Computed values

- alpha-Al<sub>2</sub>O<sub>3</sub> (#167), Re-on-Al substitution, charge +1, spin 3/2, about C3 symmetry, nucleus: Al with 6 O at 1.82 to 2.01 Å, 2.87 Å from the atom with the most spin, mean of 3 alike: HSE06 e²qQ/h of ²⁷Al -2.71 MHz, η<sub>EFG</sub> 0.13, spin-up minus spin-down electron count in the atom's Voronoi cell 0.004 electrons, l = 0 projected spin population in the atom's PAW sphere 0.002 electrons, d-orbital spin population in the atom's PAW sphere 0.001 electrons
- wurtzite AlN (P63mc), S on N's site next to Ti on Al's site, charge 0, spin 1, about C3v symmetry, nucleus: Al with 3 N at 1.85 to 1.87 Å and 1 S at 2.20 Å, 3.76 Å from the atom with the most spin, mean of 3 alike: DD-PBE0 on HSE06 geometries e²qQ/h of ²⁷Al 9.62 MHz, spin-up minus spin-down electron count in the atom's Voronoi cell 0.014 electrons